DFT results

[r2SCAN meta-GGA] La3AgAl3 (C2/m): ⟨V_Bader⟩(La) = 26.1 Å3, ⟨V_Bader⟩(Ag) = 27.7 Å3, ⟨V_Bader⟩(Al) = 25.5 Å3
[r2SCAN meta-GGA] tetragonal Ca2Ni4RhAs3 (P-4m2, tetragonal): ⟨V_Bader⟩(Ca) = 12.7 Å3, ⟨V_Bader⟩(Ni) = 13.7 Å3, ⟨V_Bader⟩(Rh) = 18.8 Å3, ⟨V_Bader⟩(As) = 20.1 Å3
[r2SCAN+U] MgMnB2O5 (P-1): ⟨V_Bader⟩(Mg) = 4.7 Å3, ⟨V_Bader⟩(Mn) = 10.2 Å3, ⟨V_Bader⟩(B) = 1.5 Å3, ⟨V_Bader⟩(O) = 14.3 Å3
[r2SCAN meta-GGA] La2Pt6Si (C2/m): ⟨V_Bader⟩(La) = 18.8 Å3, ⟨V_Bader⟩(Pt) = 20.3 Å3, ⟨V_Bader⟩(Si) = 9.7 Å3
[r2SCAN meta-GGA] rhombohedral Sm2Co17H3 (R-3m, rhombohedral): ⟨V_Bader⟩(Sm) = 16.4 Å3, ⟨V_Bader⟩(Co) = 11.8 Å3, ⟨V_Bader⟩(H) = 3.9 Å3
[r2SCAN meta-GGA] orthorhombic CuAgAu14 (Amm2, orthorhombic): ⟨V_Bader⟩(Cu) = 12.1 Å3, ⟨V_Bader⟩(Ag) = 15.3 Å3, ⟨V_Bader⟩(Au) = 17.7 Å3
[r2SCAN meta-GGA] tetragonal Mg4CuAg3 (P4/mmm, tetragonal): ⟨V_Bader⟩(Mg) = 6.2 Å3, ⟨V_Bader⟩(Cu) = 26.1 Å3, ⟨V_Bader⟩(Ag) = 29.2 Å3
[r2SCAN+rVV10] orthorhombic SrSnOSe (Pnma, orthorhombic): ⟨V_Bader⟩(Sr) = 18.7 Å3, ⟨V_Bader⟩(Sn) = 26.1 Å3, ⟨V_Bader⟩(O) = 15.9 Å3, ⟨V_Bader⟩(Se) = 35.2 Å3
[r2SCAN meta-GGA] rhombohedral BiMgSc2O6 (R3, rhombohedral): ⟨V_Bader⟩(Bi) = 15.7 Å3, ⟨V_Bader⟩(Mg) = 5.0 Å3, ⟨V_Bader⟩(Sc) = 8.5 Å3, ⟨V_Bader⟩(O) = 14.2 Å3
[r2SCAN meta-GGA] Hf10NiSnSb4 (I422): ⟨V_Bader⟩(Hf) = 17.3 Å3, ⟨V_Bader⟩(Ni) = 19.3 Å3, ⟨V_Bader⟩(Sn) = 25.4 Å3, ⟨V_Bader⟩(Sb) = 28.7 Å3
[r2SCAN meta-GGA] Rb2PbO3 (Pnma): ⟨V_Bader⟩(Rb) = 26.0 Å3, ⟨V_Bader⟩(Pb) = 17.0 Å3, ⟨V_Bader⟩(O) = 17.7 Å3
[r2SCAN+U] cubic dipotassium hexafluoronickelate (Fm-3m, cubic): ⟨V_Bader⟩(K) = 18.2 Å3, ⟨V_Bader⟩(Ni) = 6.0 Å3, ⟨V_Bader⟩(F) = 14.4 Å3